Calculations on PdNiSn (P4/nmm) with MACE-MPA-0 (machine-learned potential) yield a lowest zone-center optical phonon frequency (negative if imaginary) of 51.40 1/cm.
Calculations on Mo3 Ti4 (R$\bar{3}$m, No. 166) with SevenNet-0 (machine-learned potential) yield a lowest zone-center optical phonon frequency (negative if imaginary) of 72.96 1/cm.
With PET-OMat-S (machine-learned potential), we obtain for Au1 In2 Ni1 (P3m1, No. 156) a lowest zone-center optical phonon frequency (negative if imaginary) of 44.59 1/cm.
Calculations on Au5 Ge1 Pb1 (P4/mmm, No. 123) with LDA yield a lowest zone-center optical phonon frequency (negative if imaginary) of 41.80 1/cm.
With PET-OMat-S (machine-learned potential), we obtain for KTlIn2Cl4 (P2/m) a lowest zone-center optical phonon frequency (negative if imaginary) of 13.48 1/cm.
With MACE-MPA-0 (machine-learned potential), we obtain for Cu1 Ni1 O6 (R$\bar{3}$, No. 148) a lowest zone-center optical phonon frequency (negative if imaginary) of -118.4 1/cm.
With r2SCAN, we obtain for Hg5 Mg1 S2 Te4 (P3m1, No. 156) a lowest zone-center optical phonon frequency (negative if imaginary) of 12.98 1/cm.
Calculations on Pt1 Ti8 (I4/mmm, No. 139) with SevenNet-0 (machine-learned potential) (remark: doubtful: it relaxed to a cell whose proportions differ from the given one's by over 8%) yield a lowest zone-center optical phonon frequency (negative if imaginary) of 55.27 1/cm.